{"formula": "Si-substituted wurtzite Al₀.₆₇Sc₀.₃₃N (cation-site fraction 18.8%) with compensating cation vacancies (cation-site fraction 6.25%)", "case": "fully relaxed, single Al₂₀Sc₁₆Si₉N₄₈ SQS", "xc": "r²SCAN+rVV10", "remark": "the same calculation in HSE06 missed its lab check", "calculated bandgap energy (counting any defect levels) [eV]": 2.40}
{"formula": "the gas-phase dissociative electron attachment e⁻ + ScCl3(AsH3) → ScCl3⁻ + AsH3", "xc": "PBE0-D3(BJ)//ωB97X-D3(BJ)", "remark": "not checked against measurements", "thermochemical threshold at 0 K [eV]": -1.03}
{"formula": "bare TiN(100) surface", "case": "reaction MoCl5 → MoCl4* + Cl* at a full inhibitor layer of hexafluoroacetylacetone (enol) (bound by Hhfac → C5HO2F6* + ½ H2; 2.8 per nm²), 1.78 nm² of surface per supercell", "xc": "optB88-vdW//r²SCAN+rVV10", "remark": "not checked against measurements; a product has no bond to the surface, and might desorb; other bonds change too", "reaction energy with the products still adsorbed, referenced to the separated reactants [eV]": -0.97}
{"formula": "(112̄4)[11̄00] symmetric tilt grain boundary in hcp Ti", "xc": "r2SCAN", "remark": "not checked against measurements; r2SCAN puts another bulk phase lower; the work of separation may be too high; may not be converged; may depend on the cell's size; the boundary is a wide layer", "separation work [J/m^2]": 3.77}
{"formula": "4H-SiC", "sg": "P63mc", "case": "Re on Si's site, on the quasi-cubic site of Si, net spin 2 μB at charge +1 and 1 μB at charge 0", "xc": "DD-r²SCAN", "remark": "such barriers missed their lab check, and real ones can be far lower", "classical thermal barrier for electron capture from the 1D configuration-coordinate model, starting charge state +1 [eV]": 1.71, "nonradiative electron capture barrier in the Marcus approximation, charge state +1 before capture [eV]": 0.99}
{"formula": "clean Ru(0001) compared with amorphous SiO₂ with an OH density of 4.1 nm⁻²", "case": "initial uptake of tricarbonyl(1,3-cyclohexadiene)ruthenium with no inhibitor, precursor supplied at 10 Pa", "xc": "transition-state theory on optB88-vdW//r²SCAN+rVV10 (no better than guessing on published processes)", "remark": "r2SCAN+rVV10 missed its lab check on sticking probabilities; first steps on ideal surfaces, not a film's selectivity; one patch of a glass that a learned potential made; the limits are for a further step that takes 1 s or no time; the slab has a lower form; this approach missed its lab check on selectivity; uptake on Ru(0001) may be too high; uptake on SiO2 may be too low", "lower limit of log10 of the uptake-rate ratio Ru(0001)/SiO₂ at 150 °C": 1.5, "lower limit of log10 of the uptake-rate ratio Ru(0001)/SiO₂ at 250 °C": 2.3, "lower limit of log10 of the uptake-rate ratio Ru(0001)/SiO₂ at 350 °C": 2.8, "maximum log10 ratio of uptake rates, Ru(0001) over SiO₂, at 150 °C (upper bound)": 10.0, "maximum log10 ratio of uptake rates, Ru(0001) over SiO₂, at 250 °C (upper bound)": 10.7, "maximum log10 ratio of uptake rates, Ru(0001) over SiO₂, at 350 °C (upper bound)": 9.7}
{"formula": "Si antisite (Co site, 0.9 Å below the surface) in Co/Si-terminated CoSi(100)", "case": "relaxed Si position: off-site", "xc": "rev-vdW-DF2", "vertical position of Si above the clean surface's outermost atoms [Å]": 0.69, "off-centre displacement of the silicon atom [Å]": 1.56, "d_Si–Si (Si atom to closest Si) [Å]": 2.38, "shortest d(Si–Co) [Å]": 2.40, "net charge on silicon (Bader partitioning) [e]": 0.13, "maximum displacement of the host atoms [Å]": 0.23}
{"formula": "clean Si(001)-2×1", "case": "reaction GeH2(g) → GeH2* (addition to dangling bonds; the Ge atom bridges the two sites) at neighbouring atoms of two dimers in one row (bare Si and bare Si), 2.36 nm² cell", "xc": "r²SCAN+rVV10", "change in activation energy on including ZPE, with the adsorbed state as the initial state [eV]": -0.04, "ZPE(TS) − ZPE(separated reactants) [eV]": 0.11}
{"formula": "Si₃N₄ layer on the (001) surface of silicon", "case": "Si atom (bonded to 1 H at 1.48 Å and 3 Si at 2.31 to 2.34 Å; bonded to the added H; 5.4 Å into the Si from the interface) at a Si vacancy with added 2 H (charge -1; spin moment 1 μB; 4.3 Å into the Si from the interface) in a stack", "xc": "r²SCAN ΔSCF on HSE06 geometries", "remark": "atoms' shifts narrowly missed their lab check; one small model of the interface; the mean of any spin-split line; the frozen core made Si's shifts 12% too large in test molecules", "ΔEB(Si 2p) relative to the same atom in the defect-free system [eV]": -0.40}
{"formula": "InGaZnO₄ (amorphous)", "case": "Zn atom (bonded to 4 O; 3.47 Å from the defect) at an O vacancy holding two H (charge +2; as one H on metal and a hydroxyl; the missing O was bonded to 3 In and 1 Zn; nearest metals Zn at 1.7 Å, In at 2.2 Å, In at 2.3 Å, In at 2.5 Å and Zn at 3.0 Å)", "xc": "HSE06 on r²SCAN geometries", "remark": "such values missed their lab check; a learned potential made the glass", "C_Q (e²qQ/h) of ⁶⁷Zn [MHz]": -12.7}
{"formula": "bare Mo(110) slab", "case": "MoO2Cl2 adsorbed on a full inhibitor layer of hexanethiol (bound by HexSH → C6H13* + S* + ½ H2; 2.6 per nm²), 1.54 nm² of surface per supercell", "xc": "r²SCAN+rVV10", "remark": "the inhibitors move aside, over an unknown barrier", "d_min(O_molecule–Mo_surface) [Å]": 2.07, "d(Mo_mol···S_inh), shortest [Å]": 2.48, "precursor Mo height above the top non-hydrogen atom of the undisturbed layer [Å]": -3.5, "Bader charge of the adsorbate [e]": -1.26}
{"formula": "[Ni(CH₂N₅)(H₂O)₅]+ in water", "case": "octahedral, triplet, ligand bound by 1 ring N; ligand, in any protonation state: 5-aminotetrazolate", "xc": "ωB97M-V/SMD//B3LYP-D4 with 12 explicit outer waters", "total IAO charge on the outer water molecules [e]": 0.20}
{"formula": "reaction In(O)H(g) + e⁻ → InO⁺(g, loosely bound complex) + H⁻(g) + e⁻", "xc": "CCSD(T)//ωB97X-D3(BJ)", "remark": "not checked against measurements", "thermochemical threshold at 0 K [eV]": 10.71}
{"formula": "an isolated pair of neutral F and Ne atoms", "case": "lowest electronic state found, spin-unrestricted", "xc": "scalar-relativistic CCSD(T)", "remark": "unlike r2SCAN's", "number of unpaired electrons (nα − nβ) at r = 0.3 Å": 3, "number of unpaired electrons (nα − nβ) at r = 0.4 Å": 1}
{"formula": "wet-etch step in which aqueous F⁻ breaks the Si-Cl bond of Si(SiH₃)₃-Cl (a model cluster for silicon previously etched with a halogen)", "case": "associative attack at 1 molar etchant, with 3 more water molecules included explicitly", "xc": "DLPNO-CCSD(T)/CBS//B3LYP-D4 plus ωB97M-V/SMD solvation", "remark": "this method missed its lab check; rough, as its top isn't a saddle", "overall free-energy barrier ΔG‡ (25 °C, largest climb from the reactants or any earlier minimum) [kJ mol⁻¹]": 43.5, "base-10 logarithm of the per-bond Eyring rate in s⁻¹ at 25 °C and an etchant concentration of 1 mol L⁻¹": 5.2}
{"formula": "one added water molecule (whole or as two hydroxyls) in amorphous In-Ga-Zn oxide (In:Ga:Zn = 1:3:2)", "case": "at a site beside a void where it rests at charge 0 as two hydroxyls, with O bonded to Ga at 1.86 Å, Zn at 1.94 Å, and O bonded to Ga at 1.87 Å, Fermi level at the conduction band minimum, against water vapour", "xc": "HSE06", "remark": "a learned potential made the glass; not checked against measurements, and a related check on crystals missed; without dispersion; one site in one model", "formation energy at charge 0 [eV]": -0.87}
{"formula": "dried amorphous SiO₂ with 1.4 × 10¹⁴ free OH/cm² and strained, exposed surface Si", "case": "reaction B2H6 → B2H5* + H* (in which further bonds part too, opening one of the surface's Si-O bonds), 1.45 nm² supercell, gas pressure 10 Pa", "xc": "transition-state theory on HSE06-D3(BJ)//r²SCAN+rVV10", "remark": "r2SCAN+rVV10 missed its lab check on sticking probabilities; one patch of a glass that a learned potential made; other bonds change too; the product can fall back, so it assumes a further step that takes 1 s; the slab has a lower form", "log10(r_net / s⁻¹) per site at 150 °C, competing reactions neglected": -1.3, "log10(r_net / s⁻¹) per site at 250 °C, competing reactions neglected": -0.9, "log10(r_net / s⁻¹) per site at 350 °C, competing reactions neglected": -0.6, "log10(r_net / s⁻¹) per site at 450 °C, competing reactions neglected": -1.5}
{"formula": "Ba-doped SrTiO₃ perovskite (3 Ba replacing Sr per 4 f.u.)", "case": "lowest arrangement found, (001) film at -3% biaxial strain, space group P4mm", "xc": "r²SCAN+rVV10", "remark": "not checked against measurements; for one orientation of the dopants", "relative contribution of O orbitals to the VB edge": 0.99, "fractional contribution of titanium to the conduction band edge": 0.96}
{"formula": "CNH adsorbate on the Hf/N-terminated HfN(100) facet", "xc": "RPBE//rev-vdW-DF2", "remark": "the same calculation in rev-vdW-DF2 missed its lab check; the program warned about an electronic state", "E_f [CH₄(g)/NH₃(g)/H₂(g) reference] [eV]": 2.42}
{"formula": "ordered PtCd₀.₅Zn₀.₅", "sg": "P4/mmm", "case": "(111) single crystal, transport along [11̄0], fully diffuse surface scattering (p = 0)", "xc": "r²SCAN + a Boltzmann size-effect model", "remark": "not checked against measurements; its bulk resistivity comes from a calculation that missed its lab check", "ρ(295 K) of a square wire, w = h = 5 nm [μΩ·cm]": 29.9, "ρ(295 K) of a square wire, w = h = 10 nm [μΩ·cm]": 17.0, "ρ(295 K) of a square wire, w = h = 20 nm [μΩ·cm]": 10.4}
{"formula": "free pair of neutral vanadium and mercury atoms", "case": "lowest electronic state found, relative to the separated-atom limit", "xc": "scalar-relativistic CCSD(T)", "remark": "not checked against measurements", "interaction potential at an internuclear distance of 1 Å [eV]": 172.4, "interaction potential at an internuclear distance of 1.1 Å [eV]": 112.0, "interaction potential at an internuclear distance of 1.2 Å [eV]": 74.26, "interaction potential at an internuclear distance of 1.3 Å [eV]": 50.14, "interaction potential at an internuclear distance of 1.4 Å [eV]": 34.18, "interaction potential at an internuclear distance of 1.5 Å [eV]": 23.22}
{"formula": "gaseous CrO2F2", "case": "name: difluorodioxochromium", "xc": "binary-encounter-Bethe (BEB) theory on Hartree-Fock orbitals with an ωB97M-V threshold", "remark": "not checked against measurements; its ionization threshold is unsure; Hartree-Fock's electronic state may differ from DFT's", "peak value of the total electron ionisation cross-section Q_ion [Å²]": 6.76, "electron energy at the ionization cross section maximum [eV]": 120}
{"formula": "ferroelectric o-phase (Pca21) Hf₀.₅Zr₀.₅O₂ (001) layer between two grounded Mo (110) contacts", "case": "8 cation planes thick, ordered alloy, bcc Mo strained to fit the film, abrupt single-domain model, polarization counted from cubic fluorite, with Ti in place of all the outermost cations at its top interface, polarized away from the top interface", "xc": "PBEsol on r²SCAN+rVV10 geometries", "remark": "not checked against measurements", "electron barrier shift ΔΦe at the upper interface (nonstoichiometric minus stoichiometric) [eV]": -0.29}
{"formula": "reaction WH2Cp2* + H* → WHCp2* + H2* on W(110)", "xc": "r²SCAN+rVV10//rev-vdW-DF2", "remark": "this method puts whole depositions too far uphill", "reaction energy with each species adsorbed separately [eV]": 0.92}
{"formula": "Rh thermal ALD process RhF₆/1,3-cyclohexadiene on Rh(111)", "case": "doses: 10 Pa for 2 s then 100 Pa for 10 s, with 5 s purges, chd: 1,3-cyclohexadiene", "xc": "a mean-field microkinetic model on RPBE//rev-vdW-DF2 (worse than guessing on published processes)", "remark": "this model missed its lab check; saturation is unsure, as dense layers rebuild the surface; etching; that may be false, as this functional puts deposition too far uphill; etching may be this functional's error", "net areal density of Rh atoms added per cycle at 400 °C [atoms/nm²]": -1.3}
{"formula": "amorphous In-Ga-O with In:Ga = 1:1", "case": "O atom (of those within 4 Å) whose 1s level changes most at an O vacancy (charge +2)", "xc": "r²SCAN with half a core hole", "remark": "such values missed their lab check; a learned potential made the glass; some sites include a lasting rearrangement of the glass", "centre of gravity of the oxygen K-edge absorption spectrum over 528–548 eV, with 1 eV broadening and calibration to the measured peak of ZnO, averaged across 16 sites [eV]": 538.80, "lowest O K-edge XAS centroid among 16 sites (528–548 eV window, 1 eV broadening, aligned to the experimental peak of ZnO) [eV]": 538.15, "maximum over 16 sites of the intensity-weighted mean energy of the O K-edge absorption in the 528–548 eV range, with 1 eV broadening and calibration to the measured ZnO peak [eV]": 539.51, "site-to-site variation (1σ) in the O K-edge XAS centroid energy across 16 sites [eV]": 0.38, "center of gravity of the O K-edge absorption between 528 and 548 eV, averaged over the 4 sites with 2 In and 1 Ga nearest neighbors (1 eV broadening, calibrated against the experimental ZnO peak) [eV]": 538.62, "center of gravity of the O K-edge absorption between 528 and 548 eV, averaged over the 6 sites with 1 In and 2 Ga nearest neighbors (1 eV broadening, calibrated against the experimental ZnO peak) [eV]": 539.18}
{"formula": "amorphous In-Ga-O with In:Ga = 2:1", "case": "O atom (bonded to 2 In and 1 Ga; 2.69 Å from the defect) at interstitial H (charge -1; as H on metal; nearest metals Ga at 1.8 Å, In at 1.8 Å, In at 2.9 Å, Ga at 3.0 Å and Ga at 3.3 Å)", "xc": "LAK on r²SCAN geometries", "remark": "such values missed their lab check; a learned potential made the glass; usually not the lowest form at this charge", "¹⁷O QCC (C_Q) [MHz]": 4.49}
{"formula": "V atom dissolved interstitially in amorphous W₂N", "case": "starting positions at the largest voids, after relaxation, mean over sites", "xc": "RPBE on r²SCAN geometries", "remark": "not checked against measurements; a learned potential made the glass; the glass settled further at some sites", "solution energy relative to bulk V [eV]": -0.67}
{"formula": "interstitial H at the (131) twin boundary in C54 TiSi2", "case": "one solute atom per 0.73 nm², with a the shortest axis and c the longest", "xc": "r2SCAN", "remark": "not checked against measurements", "segregation energy for the energetically preferred site, interstitial solute in bulk TiSi₂ as reference (negative = stable segregation) [eV]": -0.27}
{"formula": "N-covered Al(111) at a coverage of 14.5 N atoms/nm², starting from the clean surface", "case": "reaction N(g) → N(surface), periodic surface cell, 0.83 nm² in area", "xc": "RPBE//r²SCAN+rVV10", "remark": "r2SCAN+rVV10 missed its lab check; a rebuilt layer, which a real surface needn't reach", "average reaction energy from zero to this coverage [eV]": -6.50}
{"formula": "CoCp2 adsorbed on hydroxylated monoclinic ZrO2(-111), with 4.5 bridging OH per nm²", "case": "non-dissociative adsorption, θ = 0.75 nm⁻²", "xc": "RPBE-D3//r²SCAN+rVV10", "remark": "not checked against measurements", "E_slab+ads − E_slab − E_ads,free [eV]": -0.82}
{"formula": "zinc-blende SiGe", "sg": "F-43m", "case": "interstitial B, an ordered alloy, charge -1, atom: B with 3 Si at 2.01 to 2.06 Å and 1 Ge at 2.06 Å, part of the defect", "xc": "HSE06 ΔSCF on r²SCAN geometries", "remark": "such values missed their lab check, which had only other elements; one k-point can split like atoms by about 0.3 eV", "B 1s binding energy minus that of boron substituting for germanium in charge state -1 [eV]": -0.66}